{"formula": "Al2O3", "sg": "R-3c", "case": "corundum-type structure, in biaxial tension in (0001), equal strains in the plane, free along its normal", "xc": "r²SCAN", "remark": "past the first instability in r2SCAN", "volume change (at 16% biaxial strain) [%]": 26.6, "volume change (at 18% biaxial strain) [%]": 30.8, "volume change (at 19.1% biaxial strain) [%]": 33.2, "volume change (at 19.6% biaxial strain) [%]": 34.3, "volume change (at 20% biaxial strain) [%]": 35.3, "volume change (at 20.5% biaxial strain) [%]": 36.5}